Calculated properties

Compound & Space group & Method & Result \\
\hline
YIrCd₂ & Cmcm, No. 63 & r2SCAN meta-GGA & ρ_calc 9.80 g/cm³; formation energy ΔEcp relative to the most competing phases 61 meV/atom; cohesive energy 3.78 eV atom⁻¹; DOS(EF) 0.55 per eV per atom \\
Zn₃In₂Te₆ & R3, No. 146 & r²SCAN+rVV10 & ρ_calc 5.69 g/cm³; formation energy ΔEcp relative to the most competing phases 18 meV/atom; cohesive energy 2.76 eV atom⁻¹ \\
Ba₄(CN₂)N₂ & Pnma, No. 62 & r2SCAN meta-GGA & ρ_calc 5.18 g/cm³; formation energy ΔEcp relative to the most competing phases -3 meV/atom; cohesive energy 4.65 eV atom⁻¹ \\
Sc₃SiS₂ & Cmcm, No. 63 & r2SCAN meta-GGA & ρ_calc 3.52 g/cm³; formation energy ΔEcp relative to the most competing phases 9 meV/atom; cohesive energy 5.48 eV atom⁻¹; DOS(EF) 0.43 per eV per atom \\